First-principles data

With DFT-r2SCAN, we obtain for KBa2CuO3 (space group P4/mmm) (non-spin-polarized) a V/N of 20.3 A^3/atom.

Calculations on NaPd2Te3 (space group P-3m1) with DFT-r2SCAN yield a crystal density of 6.32 g/cm3, an energy relative to competing phases of 15 meV per atom, a cohesion energy of 3.22 eV atom⁻¹ and a DOS(EF) of 0.027 per eV per atom.

With r²SCAN+rVV10, we obtain for TlScP2S7 (space group C2) a magnetic moment of 0.00 μ_B/atom.

With DFT-r2SCAN, we obtain for V4Zn5 (space group I4/mmm) a bulk modulus B of 114 GPa.

Calculations on tetragonal CsSnI3 with r²SCAN+rVV10 yield a heat of formation of -1.05 eV atom⁻¹.

With DFT-PBEsol, we obtain for BiZnF6 (space group R-3) a heat of formation of -2.13 eV atom⁻¹.

With DFT-r2SCAN, we obtain for BiCoO3 (space group Pcca) a magnetic moment of 0.00 μ_B/atom.

Calculations on FeZnSb (space group F-43m) with DFT-r2SCAN yield a crystal density of 7.24 g/cm3, a cohesion energy of 2.77 eV atom⁻¹ and a DOS(EF) of 0.491 per eV per atom.

With DFT-HSE06, we obtain for TlCuZrTe3 (space group Cmcm) a calculated direct band gap of 0.36 eV.

Calculations on Li2NiN (space group P6/mmm) with DFT-r2SCAN yield a V/N of 10.7 A^3/atom.

Calculations on FeGeF8 (space group C2/m) with r²SCAN+U yield a magnetic moment of 0.00 μ_B/atom.

Calculations on Au2WSe4 (space group I-42m) with r²SCAN+rVV10 yield a crystal density of 8.20 g/cm3, an energy relative to competing phases of 155 meV per atom and a cohesion energy of 3.96 eV atom⁻¹.

With r²SCAN+rVV10, we obtain for RhTeI (space group P3m1) a V/N of 27.8 A^3/atom.

Calculations on MnIr3Pt2Cu2 (space group P4mm) with DFT-r2SCAN yield a highest magnetic moment on any atom of 3.76 Bohr magnetons, a volume magnetization μ0M of 0.00 T, a magnitude of the spin polarisation P at the Fermi energy of 0.0 % and a ferromagnetic stabilization energy relative to the lowest competing magnetic order of -179 meV per magnetic atom.

With r²SCAN+U, we obtain for AgNiF6 (space group P-1) a V/N of 12.1 A^3/atom.

Calculations on K3AlBi2 (space group Ibam) with r²SCAN+rVV10 yield a crystal density of 3.98 g/cm3, an energy relative to competing phases of -6 meV per atom and a cohesion energy of 2.39 eV atom⁻¹.